Calculated properties

We ran rev-vdW-DF2//r2SCAN+rVV10 on the reaction O-Mg(EtCp)* + O3 → O-Mg(EtCpO3)* (oxidant's insertion; following O-H* + Mg(EtCp)2 → O-Mg(EtCp)* + EtCpH; the grafted Mg is bonded to one O and one OH of the surface) on α-cristobalite SiO<sub>2</sub>(101) surface with a single-silanol density of 4.9 nm⁻² (periodic surface cell, 1.63 nm²) (remark: not checked against measurements) and found that its adsorption energy before reaction (negative if bound) is -0.57 eV, its reaction energy (from the separated reactants to the product) is -1.08 eV and its reaction energy (from the separated reactants to the product, at the best site found) is -1.15 eV.